Calculated properties

According to HSE06, Bi$_3$Cl$_4$O$_4$Y (Pmm2) has a theoretical band gap of 3.80 eV.

According to r2SCAN, AgKLa$_2$S$_4$ (R3m) has a volume of 27.5 Å³ per atom.

According to VASP (PBE), ⅔ CN + ⅓ P on the C face of 3C-SiC(111) at −1% strain (remark: counted from the hydrogen-terminated face) has an added surface stress of -5.57 N/m.

At the r2SCAN level, HNa$_3$S$_3$Si (R3m) shows a net magnetic moment of 0.00 μB per atom.

According to HSE06, Na$_2$S$_3$Sn (C2/m) has a theoretical band gap of 2.54 eV.

At the r2SCAN (on a learned potential's structures, which DFT didn't relax again where its forces were small, with any size correction from that potential's own relaxations) level, CaAl2O(BO3)2 (R-3c) shows a migration barrier for interstitial Cu of 0.35 eV.

According to r2SCAN, CCr$_2$Li$_2$O$_2$ (R$\bar{3}$m) has a largest atomic moment of 2.37 μB, a magnetisation of 0.00 T and a lead of parallel spins over the best other order of -361 meV per magnetic atom.

At the r2SCAN+U, scaled to measurement level, CaSeO4·2H2O (C2/c) shows an energy of Mn²⁺'s emission from r2SCAN+U of 1.96 eV.

At the r2SCAN level, Ac$_2$Br$_3$LaO$_3$ (C2/m) shows a density of 7.07 g/cm³ and a cohesive energy of 5.91 eV/atom.

At the r2SCAN level, La$_2$MgO$_4$ (I4/mmm) shows a formation energy of -3.44 eV per atom.

At the PBE level, 120 nm grain size Cu–0.07% In with Σ5(310) CSL boundaries shows an activation energy of the metal in the covered boundary of 1.08 eV and a segregation energy of -0.940 eV.

According to our DFT code (PBEsol), SiO2: α-quartz with 1 Al, 1 C and 3 H added, and 2 Si removed, in charge state −1, structure b5dd07 has an energy from the start of -0.03 eV.